First-principles data

formula	space group	case	method	remark	electron affinity (EA) [eV]
bismuth niobium vanadium oxide (Bi₂NbVO₈)	I4̄m2, No. 119	(100)-oriented surface, 3.7 Å film	r2SCAN	-	3.9
yttrium scandium indium nitride (YScInN₃)	-	film with its surfaces parallel to the (010) planes, about 7 Å thick (on the ordered crystal's own axes)	r2SCAN	-	2.4
MnS2	P-1	sheet, 2 layers	r²SCAN+rVV10	doubtful	5.3
(010) ordered Sc₀.₅Al₀.₅N surface	Cm, No. 8	10.2 Å film	PBEsol	-	2.0